First-principles data

According to r2SCAN+U, K5CrO4F2 (space group Amm2) has a volume of 19 Å³ per atom. At the r2SCAN+U+rVV10 level, Cs2VBr2Cl4 (space group I4/mmm) shows a formation energy of -1.7 eV per atom. At the r2SCAN level, Pd8Pt2Zn (space group C2/m) shows an elastic constant (C46) of -4.3 GPa. According to r2SCAN, Ca6PbO8 (space group Fm-3m) has a mean Bader charge (Ca) of 1.55 e, a mean Bader charge (Pb) of 1.97 e and a mean Bader charge (O) of -1.41 e.